Calculated properties

crystal; functional; remark; Ead, free-atom reference (negative for exothermic adsorption) [eV]
a single Cu adatom on Cu(111) with Ir in a quarter of its top layer; RPBE; "the same calculation in r2SCAN+rVV10 missed its lab check on metal adatoms; the added element's arrangement is assumed"; -2.514